Q: What does SevenNet-0 (machine-learned potential) give for YTi2N3 [I4/mmm] (at 4.5 GPa)?
A: The average volume per atom is 11.2 Å^3/atom.

Task: estimate the r²SCAN result for tetragonal TiW$_{3}$CN$_{3}$ [#99] (on the lattice of Hf3TiCN3).
Answer: average nearest-neighbour interatomic distance 2.101 Å and mean bond length between the W site and its 6 nearest neighbours 2.276 Å